hydroxylated monoclinic ZrO₂(-111) with 4.5 bridging OH/nm², reaction O-H* + ZrCp(NMe2)3 → O-Zr(NMe2)3* + CpH (first ligand exchange), surface cell area 1.33 nm² | rev-vdW-DF2//r²SCAN+rVV10 (remark: r2SCAN+rVV10 missed its lab check on barriers; a higher saddle may lie on the way; the saddle covers only a later part of the step; the saddle covers only part of the step) | reverse barrier from the adsorbed products: 0.71 eV
threefold-coordinated Si atom bonded to two Si and one O, close to the HfO₂/Si(001) interface, 0.4 Å into the Si from interface 1, the upper (001) face of Si against HfO2, total charge 0, reaction: Si-H + H2O → Si-OH + H2 | r2SCAN (remark: one path at one site in one model; more than one step, with one saddle converged; not checked against measurements) | reverse barrier: 2.08 eV
Si(111) with a full layer of Cl, one on each top Si atom, etch step Cl(g) → Cl (on the site's own Si), with the surface's Si-Si and Si-Si (the named bond) parted, and Si-Cl formed (the first reaction of Cl• near the Si-Si back bond of (*Si)2SiCl2; once the site has reacted with 1 Cl2), surface unit cell of 1.15 nm² | r²SCAN+rVV10 (remark: this method missed its lab check on barriers; an adsorbed atom starts beneath the surface; another bond may react more easily; includes the strain of a crowded layer; its electronic state is in doubt; semilocal DFT tends to lower or remove radicals' barriers) | reverse barrier: 2.53 eV
otherwise H-covered Ge(001)-2×1, reaction SiH2Cl* + H* → SiH2* + HCl(g) (elimination from an adsorbed fragment; the group's Cl leaves with the other site's H) at the two atoms of one dimer (Ge-SiH2Cl and Ge-H), 2.56 nm² cell | ωB97M-V//r²SCAN+rVV10 (remark: not checked against measurements; a lower path may exist; the path's product lies well above the lowest) | reverse barrier from the adsorbed products: 0.34 eV
Si dangling bond backed by three C near the nitrided SiO₂/4H-SiC interface on the polar faces, 0.7 Å into the 4H-SiC from interface 1, the Si face, (0001), of 4H-SiC against nitrided SiO2, total charge 0, reaction: Si-H + HCl → Si-Cl + H2 | HISS (remark: one path at one site in one model; the products have a lower arrangement; not checked against measurements) | reverse barrier: 1.42 eV | ΔE = E_final − E_initial: -0.04 eV
H-precovered InN(0001), reaction site excepted, reaction AlCl3(g) + NH2* → NH(AlCl2)* + HCl(g) (exchange with a surface group; the two bonds swap partners) at a surface In atom, 75% H coverage of the top-layer atoms, H bonded to a neighbouring In, lateral cell area 1.30 nm² | RPBE//r²SCAN+rVV10 (remark: not checked against measurements; a higher saddle may lie on the way; other bonds change too; the saddle covers only a later part of the step; the saddle covers only part of the step; the saddle may be that of another motion; the surface rearranged as it relaxed) | reverse activation barrier with an intermediate as starting state: 0.62 eV
bare bixbyite Y2O3(111), ligand transfer O* + SO2Cl2 → O-SO2Cl* + Cl*, which hands Cl to a top Y atom (originally bonded to 5 O), 1.94 nm² cell | r²SCAN+rVV10 (remark: not checked against measurements; a barrierless path may exist; a higher saddle may lie on the way; the saddle covers only a later part of the step; the saddle covers only part of the step) | reverse barrier: 1.56 eV
pristine (10-10) facet of hexagonal wurtzite ZnO, etch step SF4(g) → F (on 2 Zn) + SF3 (on 1 O) (SF4 breaking its S-F bond), 1.34 nm² supercell | HSE06-D3(BJ)//r²SCAN+rVV10 (remark: not checked against measurements; a barrierless path may exist; the path starts from an adduct; the saddle covers only a later part of the step; the saddle covers only part of the step) | reverse barrier: 0.07 eV
vacant O site near the boundary between Al₂O₃ and GaN(0001), 2.9 Å into the amorphous Al2O3 from interface 2, the N face, (000-1), of GaN against Al2O3, total charge +1, reaction: H in the O vacancy → the vacancy + H on a nearby anion | r2SCAN (remark: one path at one site in one model; the products have a lower arrangement; not checked against measurements) | reverse barrier: 0.36 eV | ΔE = E_final − E_initial: 2.00 eV
hydroxylated bixbyite In2O3(111), with 3.4 bridging OH per nm², reaction O-H* + Ta(NMe2)5 → O-Ta(NMe2)4* + HNMe2 (first ligand exchange), 1.78 nm² cell | rev-vdW-DF2//r²SCAN+rVV10 (remark: r2SCAN+rVV10 missed its lab check on barriers; a barrierless path may exist; charge probably enters the slab's conduction band, so it's sensitive to the k-mesh and method) | reverse barrier from the adsorbed products: 0.82 eV
hydroxylated rutile SnO₂(110) with 4.7 terminal OH and 4.7 bridging OH per nm², reaction O-Ga(NMe2)2* + H2O → O-Ga(NMe2)(OH)* + HNMe2 (co-reactant's ligand exchange; following O-H* + Ga(NMe2)3 → O-Ga(NMe2)2* + HNMe2; the grafted Ga is bonded to one O and one OH of the surface), surface cell area 1.29 nm² | RPBE//r²SCAN+rVV10 (remark: r2SCAN+rVV10 missed its lab check on barriers; a barrierless path may exist; sensitive to the slab's thickness; the reference surface relaxed to a lower form; the starting surface has a lower form; the surface rearranged as it relaxed) | reverse barrier from the adsorbed products: 0.97 eV
a Ga dangling bond (backed by three N) near the interface of Al2SiO5 on GaN(0001), 0.9 Å into the GaN from interface 1, the Ga face, (0001), of GaN against Al2SiO5, total charge 0, reaction: among the atoms of Ga• + H2, a step that breaks H-H and forms Ga-H | HISS (remark: one path at one site in one model; a more direct path may be much lower; the end was held apart, and is no minimum; not checked against measurements) | reverse barrier: 0.16 eV